First-principles data

ScTi2B6 (R-3m), (10-11) surface
functional: r2SCAN meta-GGA
specific surface energy: 3.4 J/m^2

Cs2AgNbTe4 (Fddd)
functional: r2SCAN+rVV10
cell volume per atom: 40 A^3/atom

magnesium titanate (R-3), temperature: 300
functional: Boltzmann equation in PET-MAD, on a structure that the potential relaxed and DFT didn't
relative weight of the Wigner coherence term in κ_lat at 300 K (BTE with an ML interatomic potential): 5.27 %
4ph share of the total scattering rate of heat-carrying phonons at 300 K (phonon BTE with an ML potential): 5.5 %
κ-weighted median phonon MFP (MLIP, BTE, 300 K): 37.1 nm
lattice thermal conductivity along the a axis at 300 K from the Boltzmann transport equation with a machine learning interatomic potential: 12.30 W/mK
BTE-calculated LTC along the b axis at 300 K using a machine-learning force field (MLFF): 12.30 W/mK
lattice contribution to the c-axis thermal conductivity at 300 K from Boltzmann transport theory with a machine learning potential (MLP): 12.33 W/mK
observed: thermal conductivity 7.53 W/(m K) (commercial dielectric ceramic grade)

Li2BaY2Sc2Te6 (R-3m)
functional: r2SCAN meta-GGA
calculated energy band gap: 0.0 eV

ZnGeN2 (I-42d), temperature: 300
functional: HSE06 hybrid DFT
component of the lattice thermal conductivity tensor along c at 300 K (DFT-HSE06, BTE): 70.60 W/mK

Hg2As3P (P21)
functional: r2SCAN meta-GGA
enthalpy of formation: 0.0 eV per atom

BeMoN2 (R3m)
functional: r2SCAN+rVV10
enthalpy of formation: -1.0 eV per atom

CoGa4 (R-3m)
functional: r2SCAN meta-GGA
bulk modulus: 78 GPa